La4Al3Cd in C2/m / DFT (r2SCAN) / density of states within about 0.2 eV of the Fermi level: 0.542 states/eV per atom / shear modulus (Hill average): 32.25 GPa / Young's modulus (Hill average): 80.48 GPa / Poisson's ratio (Hill average): 0.248 / longitudinal speed of sound in a polycrystal: 4.101 km/s / transverse speed of sound in a polycrystal: 2.374 km/s
Cr7Sn in Pm-3 / DFT (LDA) / density of states within about 0.2 eV of the Fermi level: 0.960 states/eV per atom / shear modulus (Hill average): 97.64 GPa / Young's modulus (Hill average): 253.8 GPa / elastic constant C11: 396.5 GPa / elastic constant C12: 118.6 GPa / elastic constant C44: 76.87 GPa
NbCoNiAl in F-43m, -1.5% (001) biaxial strain / DFT (PBEsol) / density of states within about 0.2 eV of the Fermi level: 0.999 states/eV per atom / mean Fermi velocity: 2.035 10⁵ m/s / spin polarisation near the Fermi level: -23.07 % / largest spin moment on one atom: 0.472 μB / magnetocrystalline anisotropy (positive for an easy axis): -0.002 meV/atom / magnetocrystalline anisotropy per volume (positive for an easy axis): -0.020 MJ/m³
CePd2Zn3 in P6/mmm / DFT (PBEsol) / density of states within about 0.2 eV of the Fermi level: 1.650 states/eV per atom / spin polarisation near the Fermi level: 55.17 % / largest spin moment on one atom: 0.668 μB
Lu2RuIr in Fm-3m / hybrid DFT (HSE06) / density of states within about 0.2 eV of the Fermi level: 0.363 states/eV per atom / mean Fermi velocity: 9.541 10⁵ m/s / Poisson's ratio (Hill average): 0.265 / longitudinal speed of sound in a polycrystal: 4.200 km/s / transverse speed of sound in a polycrystal: 2.376 km/s / elastic Debye temperature: 297.6 K
Zr2B3 in Cmcm, +2% uniaxial strain along [001], other dimensions held / DFT (PBEsol) / density of states within about 0.2 eV of the Fermi level: 0.402 states/eV per atom / energy relative to the unstrained cell: 6.890 meV/atom / uniaxial stress, positive in tension: 9.599 GPa
WTa2S4Se2 in P3m1 / r2SCAN+D3(BJ) / density of states within about 0.2 eV of the Fermi level: 0.563 states/eV per atom
LaAg2Ga2 in I4/mmm, in the unit cell of LaAg2Si2 / SCAN+rVV10 / density of states within about 0.2 eV of the Fermi level: 0.561 states/eV per atom